Calculations on a neutral Hg-on-Te antisite (next to 3 Cd and 1 Hg) in Cd4HgS3Te2 [Cm] (30-atom cell, from the pure elements) with DFT-PBEsol yield a formation energy of 1.79 eV. Calculations on a (10-10)-oriented C14 TiZn2 surface [P63/mmc, #194] (4.3 Å film) with DFT-r2SCAN yield a density of states within about 0.2 eV of the Fermi level of 0.554 states/eV per atom, a spin polarisation near the Fermi level of -1.10 % and a largest spin moment on one atom of 1.169 μB. With DFT-r2SCAN, we obtain for a Pb-on-Bi substitution (PbBi) in YbAgBi [P63mc, #186] (1 in 12) (remark: doubtful) a substitution energy of 0.12 eV. Calculations on InBi3SSeTe4 [Cm, #8] with DFT-r2SCAN (remark: doubtful) yield a hole mass (harmonic mean over directions) of 0.300 m_e. Calculations on Y2ScGaN4 [C2/m, #12] with MACE-MPA-0+D3(BJ) (machine-learned potential) yield a formation energy of -1.41 eV/atom. With DFT-PBEsol, we obtain for an Au-on-Cu substitution (AuCu) in MnCuGa [P63/mmc, #194] (1 in 12) a substitution energy of 0.18 eV. With vdW-DF3-opt2, we obtain for Au2Ag4In3Sn [Amm2, #38] a calculated band gap of 0.00 eV. With SCAN+rVV10, we obtain for a (110)-oriented ordered In0.5Ga0.5Sb surface [Pmc21, #26] (15.4 Å film) (remark: doubtful: it includes the strain energy of another functional's geometry) a surface energy of 0.54 J/m2. Calculations on NaPSe3 [P-1, #2] with AM05 yield a calculated widest gap near the Fermi level of 1.151 eV and a calculated gap between filled and empty levels of 1.151 eV. Calculations on a P-on-Ge substitution (PGe) (site 4 of 5) in SnGe5 [P63mc, #186] (1 in 40) with DFT-PBEsol (remark: doubtful: the moment doesn't fit the electron count, so bands are partly filled on this k-mesh) yield a net spin moment of the cell of 0.742 μB and a largest spin moment on one atom of 0.050 μB. With DFT-r2SCAN, we obtain for neutral N at an interstitial site (N_i) in PdCu3 [P63/mmc, #194] (24-atom cell) a largest shift of a host atom of 0.116 Å. With DFT-r2SCAN, we obtain for neutral H at an interstitial site (H_i) in In2Ga2P3As [R3m, #160] (48-atom cell, from the pure elements) a formation energy of 1.48 eV. With HISS, we obtain for C substituting for N (site 5 of 7) in Hf3Zr3TiN7 [I4mm] (7.14% C) a density of states within about 0.4 eV of the Fermi level of 0.264 states/eV per atom. Calculations on a (101)-oriented SrNi2Ge2 surface [I4/mmm, #139] (11.5 Å film) with DFT-r2SCAN yield a work function of 4.41 eV. Calculations on a (11-20)-oriented Ta2RuCoSi2 surface [R-3m, #166] (3.9 Å film) with r2SCAN+rVV10 yield a surface energy of 2.27 J/m2. Calculations on the (001) surface of Ca3Ni4In4 [I-43m] (7.7 Å film) with DFT-r2SCAN yield a work function of 4.14 eV.